BaCr(PO₄)₂ (11-2) [C2/m], terminated by O over O and 2 O by r²SCAN -> μ_loc (topmost Cr atoms) 1.62 μB
CsYbS₂ (0001) [R-3m], terminated by half a layer of Cs over S by r2SCAN+rVV10 -> μ_loc (topmost Yb atoms) 0.75 μB
BaCuV₂O₇ (100) [Pnma], terminated by O over O and V by r²SCAN -> μ_loc (topmost Cu atoms) 0.65 μB
Ni₃Sb₄O₆F₆ (100) [I-43m], terminated by half a layer of O₂F₂ over 2 Sb by r2SCAN+U -> μ_loc (topmost Ni atoms) 1.70 μB
La₂Cu₂O₅ (010) [Pbam], terminated by O over La by r²SCAN -> μ_loc (topmost Cu atoms) 0.50 μB
PuOsB4 [Cmmm], (010) surface, ending in Pu over 2 B by r²SCAN -> μ_loc (topmost Pu atoms) 4.59 μB
MgIrAsO6 [P-31c], (10-10) surface, ending in AsO2 (out of IrAsO4) over IrO2 (out of IrAsO4) and Mg2O4 by r²SCAN -> μ_loc (topmost Ir atoms) 0.34 μB
Heusler Pd₂MnAl (100) [Fm-3m], terminated by half a layer of MnAl over 2 Pd by r²SCAN -> μ_loc (topmost Mn atoms) 4.33 μB
C28H22CuN8O6 [P-1], (010) surface, ending in half a plane of H over H by r2SCAN+rVV10 -> μ_loc (topmost Cu atoms) 0.66 μB
1T-VSe2 [P-3m1], (10-13) surface, ending in Se over Se, V and Se by r2SCAN+rVV10 -> μ_loc (topmost V atoms) 0.76 μB
CuHPO₄ (11-20) [R-3], terminated by O over PO, O and H by r²SCAN -> μ_loc (topmost Cu atoms) 0.58 μB
Ca2RuO4 [Pbca], (010) surface, ending in O over Ca by r²SCAN -> μ_loc (topmost Ru atoms) 1.10 μB
BaMn₂F₆ (11-20) [P-31m], terminated by 2 F over F by r2SCAN+U -> μ_loc (topmost Mn atoms) 4.06 μB
NiAs-type MnSb [P63/mmc], (10-10) surface, ending in Sb over 2 Mn by r²SCAN -> μ_loc (topmost Mn atoms) 3.99 μB
NaNiF₃ (001) [Pnma], terminated by 2 F over F by r2SCAN+U -> μ_loc (topmost Ni atoms) 1.69 μB
SmMn₂Si₂ (103) [I4/mmm], terminated by Mn over Si by r²SCAN (remark: 4f moments left out) -> μ_loc (topmost Mn atoms) 3.83 μB
MgV₃O₇ (100) [Pnma], terminated by Mg over 2 O, O and 2 V by r2SCAN+U -> μ_loc (topmost V atoms) 0.75 μB
Al₂Ti₇O₁₅ (001) [C2/m], terminated by half a layer of O over 2 O by r²SCAN -> μ_loc (topmost Ti atoms) 0.35 μB
C14 MgCo₂ (10-10) [P6₃/mmc], terminated by Mg₂Co over 2 Co by r²SCAN -> μ_loc (topmost Co atoms) 1.95 μB
MoF3 [R-3c], (01-12) surface, ending in half a plane of F over F and Mo by r2SCAN+U -> μ_loc (topmost Mo atoms) 1.71 μB
NaCuF₃ (010) [P2₁/c], terminated by F over F and Na by r²SCAN -> μ_loc (topmost Cu atoms) 0.73 μB
C14H14MnN2O5S2 [C2/c], (001) surface, ending in H (out of CHS) over half a plane of H, CS (out of CHS), H, C, 2 C, O, CH, C, HO, C, N, H, H, MnO, H, H, N, C, HO, C, CH, O, 2 C, C, H and CHS by r2SCAN+rVV10 -> μ_loc (topmost Mn atoms) 4.26 μB
Ga2CrMoO6 [C2/c], (110) surface, ending in O over Cr by r2SCAN+U -> μ_loc (topmost Cr atoms) 2.19 μB, μ_loc (topmost Mo atoms) 1.66 μB
LaCo₂Ge₂ (101) [I4/mmm], terminated by Ge over Co by r²SCAN -> μ_loc (topmost Co atoms) 1.27 μB
Sc₅Rh (100) [C2/m], terminated by Sc over Sc and ScRh by r²SCAN -> μ_loc (topmost Sc atoms) 0.18 μB
Fe₂AlO₄ spinel (100), terminated by half a layer of Fe₂O₄ over Al by r²SCAN -> μ_loc (topmost Fe atoms) 3.47 μB
PrCoSb₂ (101) [P4/nmm], terminated by Sb over CoSb by r²SCAN (remark: 4f moments left out) -> μ_loc (topmost Co atoms) 1.57 μB
BaMnFeF7 [P21/c], (010) surface, ending in F over F by r2SCAN+U -> μ_loc (topmost Fe atoms) 3.98 μB, μ_loc (topmost Mn atoms) 4.10 μB
Fe₂TiO₅ (100) [C2/c], terminated by O over Fe, O and TiO by r2SCAN+U -> μ_loc (topmost Fe atoms) 3.75 μB
Ti₂VC₂ (101) [C2/m], terminated by Ti₂VC₂ over Ti₂VC₂ by r²SCAN -> μ_loc (topmost V atoms) 1.00 μB
spinel NiRh₂S₄ (111), terminated by half a layer of Rh over Ni by r²SCAN -> μ_loc (topmost Ni atoms) 0.42 μB
MnNi₃Al₂ (0001) [P-3m1], terminated by half a layer of Ni over Al by r²SCAN -> μ_loc (topmost Ni atoms) 0.25 μB, μ_loc (topmost Mn atoms) 3.45 μB